DFT results

Q: What does DFT (r2SCAN) give for Sc2Mg2Ag2AuZn (No. 115)?
A: The colour CIELAB (L*) is 75, the colour CIELAB (a*) is 5, the colour CIELAB (b*) is 9 and the colour CIELAB (C*) is 11.